ordered Zr0.25Ti0.75Si [No. 6]
functional: PBE
electronic DOS in a window of about ±0.2 eV centered on the Fermi energy: 0.300 states/eV per atom

As2IrCoO6 [No. 99]
functional: LDA
electronic DOS in a window of about ±0.2 eV centered on the Fermi energy: 0.578 states/eV per atom
DOS spin polarization near EF: -14.54 %
max. atomic spin moment ms: 1.127 μ_B

triiron tetraselenide [No. 12]
functional: PBEsol
electronic DOS in a window of about ±0.2 eV centered on the Fermi energy: 0.901 states/eV per atom
DOS spin polarization near EF: -27.82 %
max. atomic spin moment ms: 1.357 μ_B
measured: ordered moment 2.89 μB (monoclinic, pseudo NiAs type, powder, for Fe, 4.2 K, Fe(1) site, 2(c), neutron diffraction)

LuAg2 intermetallic [No. 139]
functional: PBEsol
electronic DOS in a window of about ±0.2 eV centered on the Fermi energy: 0.341 states/eV per atom
⟨vF⟩: 6.637 10⁵ m/s
free-carrier plasma energy averaged over all directions: 4.980 eV
in-plane Drude plasma frequency: 5.142 eV
c-axis unscreened plasma energy: 4.638 eV
directionally averaged resistivity–mean free path product: 15.63 10⁻¹⁶ Ω m²

mercury bismuth bromide (Hg2BiBr) [No. 166], at a pressure of 6 GPa
functional: LDA (VWN)+SOC
electronic DOS in a window of about ±0.2 eV centered on the Fermi energy: 0.473 states/eV per atom
⟨vF⟩: 5.769 10⁵ m/s

B4NPSb2 [R3m]
functional: LAK
electronic DOS in a window of about ±0.2 eV centered on the Fermi energy: 0.077 states/eV per atom

lanthanum gallium aluminum arsenide (La2GaAl2As) [No. 44], (001) biaxial strain, ε∥ = +2.4%, ε⊥ = 0
functional: PBE
electronic DOS in a window of about ±0.2 eV centered on the Fermi energy: 0.267 states/eV per atom
E_strain: 11.61 meV atom⁻¹
avg. in-plane stress (+ = tension): 2.989 GPa

fcc iridium
functional: r²SCAN
electronic DOS in a window of about ±0.2 eV centered on the Fermi energy: 0.896 states/eV per atom
⟨vF⟩: 8.058 10⁵ m/s

ordered Ta0.5Nb0.5Co3 [No. 123], (100) biaxial strain, ε = +1.2%
functional: LDA
electronic DOS in a window of about ±0.2 eV centered on the Fermi energy: 1.024 states/eV per atom
E_strain: 4.435 meV atom⁻¹
avg. in-plane stress (+ = tension): 4.867 GPa

A15 V3Sb [No. 223]
functional: r²SCAN
electronic DOS in a window of about ±0.2 eV centered on the Fermi energy: 0.525 states/eV per atom

NbMo intermetallic [No. 65]
functional: PBEsol
electronic DOS in a window of about ±0.2 eV centered on the Fermi energy: 0.634 states/eV per atom
⟨vF⟩: 7.562 10⁵ m/s

yttrium platinum indium antimonide (YPt2InSb) [No. 129]
functional: PBEsol
electronic DOS in a window of about ±0.2 eV centered on the Fermi energy: 0.611 states/eV per atom